First-principles data

- IrAl8 (I4/mmm), -2.25% (110) biaxial strain: DFT-HSE06 calculated band gap 0.0 eV
- Y3Co7Pt2 (R-3m): r²SCAN+rVV10 (remark: doubtful: it includes the strain energy of another functional's geometry) formation energy -0.3 eV per atom